Simulation summary

Sn₇Se₂Te₅ (C2/m, no. 12) was studied in PBEsol, where its cell volume per atom equals 29.7 Å3/atom.

Ag₃ScLuLa (I4/mmm, no. 139) was studied in r²SCAN, where its formation enthalpy equals -0.28 eV atom⁻¹.

SrBaNaO₆I (F4̄3m, no. 216) was studied in PBEsol (remark: doubtful), where its hole eff. mass (directional harmonic avg.) equals 1.557 m_e.

Within TM, AlCdInSc (Pmmm, no. 47) is found to have an average DOS within approximately ±0.2 eV of the Fermi level of 0.339 states/eV per atom.

Within PET-MAD-S 1.6+D3(BJ) (machine-learned potential), BaSr2CaTe4 (P2/m) is found to have a bulk elastic modulus of 37 GPa.

ordered W₀.₇₅Mo₀.₂₅ (P4/nmm, no. 129) was studied in r²SCAN, where its electron-phonon resistivity at 300 K equals 5.8 μΩ cm.

CuAuSrGe₂ (I4̄m2, no. 119) (under biaxial strain of +2.25% in the (001) plane) was studied in LDA, where its average DOS within approximately ±0.2 eV of the Fermi level equals 0.313 states/eV per atom, its energy relative to the unstrained structure equals 7.119 meV atom⁻¹ and its mean in-plane stress (negative in compression) equals 2.775 GPa.

Within r²SCAN, Lu2CN2O2 (P63/mmc) is found to have a hole eff. mass (directional harmonic avg.) of 2.428 m_e.

Al₂MgSe₄ (I4̄2m, no. 121) was studied in r²SCAN, where its lattice parameter a equals 5.459 Å, its length of lattice vector c equals 11.85 Å, its crystallographic density Dx equals 3.706 g/cm3 and its mean NN distance equals 2.432 Å.

PdPtNb₂ (P4/mmm, no. 123) was studied in HSEsol+SOC, where its average DOS within approximately ±0.2 eV of the Fermi level equals 0.474 states/eV per atom.

Within r²SCAN, Li₂NaAs (Fm3̄m, no. 225) is found to have a cell volume per atom of 16.2 Å3/atom.

Within PET-MAD-S 1.6 (machine-learned potential), In₃CuIrTi₃ (P6̄, no. 174) (remark: without LO-TO splitting) is found to have a top zone-centre optical mode of 242 cm-1.